* S4SnTi, (110) surface slab, thickness t ≈ 8 Å (ordered-cell indices), Se substitution at the outermost S sites: DFT-PBEsol computed band gap 0.55 eV
* NiPdSi2, (010) surface slab, thickness t ≈ 12 Å (ordered-cell indices), Pt substitution at the outermost Pd sites: PW91 computed band gap 0.00 eV
* alpha-quartz GeO2: HSE06@PBE computed band gap 5.29 eV [measured: band gap 6.6 eV (hexagonal, quartz type)]
* TlSe-type InSe2Tl, (101) face, 7.8 Å slab: DFT-PBEsol computed band gap 1.31 eV [measured: bulk InSe2Tl (I4/mcm): band gap 1.1 eV]
* CaFeMnP2 (space group I-4m2): AM05 computed band gap 0.00 eV
* Al2AsGa2P3 (space group Amm2): GW (G0W0 from PBE) computed band gap 1.99 eV
* h-MgO (space group P6_3/mmc), (10-10) face, 9.1 Å slab: rSCAN computed band gap 3.57 eV [measured: bulk MgO (Fm-3m): band gap 7.7 eV (approximate)]
* CeP2Rh2 (space group P4/nmm): MS2 computed band gap 0.00 eV
* Al2AsGaInSb3 (space group Pm): DFT-PBE (remark: doubtful: the gap is so narrow that the bands may be crossed or inverted) computed band gap 0.05 eV
* HfZrS4 (space group P2/m): SCAN computed band gap 1.00 eV
* Br6PbZr (space group P312), atomically thin sheet, 1L: HSE06@PBE computed band gap 4.03 eV
* SiZr3 (space group P4_2/n), (100) face, 10.9 Å slab: DFT-r2SCAN computed band gap 0.00 eV [measured: bulk SiZr3 (Ti3P type, P42/n): band gap 0 eV (a metal, no gap)]